DFT results

According to PBEsol+D3(BJ), CaAl2Ge2 (space group P-3m1) has a density of states within about 0.2 eV of the Fermi level of 0.114 states/eV per atom.
At the PBEsol level, a (001)-oriented surface of SrPtSi (space group P2_13) (12.9 Å film) shows a density of states within about 0.2 eV of the Fermi level of 0.450 states/eV per atom.
According to PBE, the (10-10) surface of MgIn5 (space group P-62m) (15.1 Å film) (remark: doubtful: the k-mesh, or the interpolation on it, may be too coarse) has a density of states within about 0.2 eV of the Fermi level of 0.443 states/eV per atom.
According to PBEsol, a (100)-oriented surface of Pt2GeSi (space group Pmn2_1) (3.6 Å film) has a density of states within about 0.2 eV of the Fermi level of 0.502 states/eV per atom.
According to LDA, a (010)-oriented surface of HfNiGeSi (space group P2_1/m) (3.7 Å film) has a density of states within about 0.2 eV of the Fermi level of 0.777 states/eV per atom.
At the revPBE level, InGaNAs (space group P3m1) shows a density of states within about 0.2 eV of the Fermi level of 0.111 states/eV per atom.
At the r2SCAN level, a (11-20)-oriented surface of Ni2SbAs (space group P-6m2) (11.3 Å film) shows a density of states within about 0.2 eV of the Fermi level of 0.560 states/eV per atom.
At the PBEsol level, the (001) surface of HfZr4N5 (space group I4/m) (9.1 Å film) (remark: doubtful) shows a density of states within about 0.2 eV of the Fermi level of 0.429 states/eV per atom.
At the LDA level, a two-dimensional crystal of Pb3Si2C3 (space group P3m1) (1 layer) shows a density of states within about 0.2 eV of the Fermi level of 0.161 states/eV per atom.
According to LDA, Li2GaPTe (space group P4/mmm) has a density of states within about 0.2 eV of the Fermi level of 0.258 states/eV per atom.
According to r2SCAN, a (11-20)-oriented surface of TiAl (space group P-6m2) (8.5 Å film) has a density of states within about 0.2 eV of the Fermi level of 0.780 states/eV per atom.
At the PBE level, the (110) surface of FeCo3 (space group P4/mmm) (3.5 Å film) shows a density of states within about 0.2 eV of the Fermi level of 1.296 states/eV per atom, a spin polarisation near the Fermi level of -78.41 % and a largest spin moment on one atom of 2.997 μB.
According to PBE, PdAuSn8 (space group C222) (remark: doubtful) has a density of states within about 0.2 eV of the Fermi level of 0.438 states/eV per atom.
According to PBEsol, a (100)-oriented surface of MnP-type WP (5.7 Å film) has a density of states within about 0.2 eV of the Fermi level of 0.521 states/eV per atom.
At the PBEsol level, the (11-20) surface of RuCoNi (space group P3m1) (3.8 Å film) shows a density of states within about 0.2 eV of the Fermi level of 1.610 states/eV per atom, a spin polarisation near the Fermi level of -26.78 % and a largest spin moment on one atom of 1.715 μB.
According to PBEsol, the (110) surface of VTaC2 (space group P4/mmm) (10.8 Å film) has a density of states within about 0.2 eV of the Fermi level of 0.529 states/eV per atom.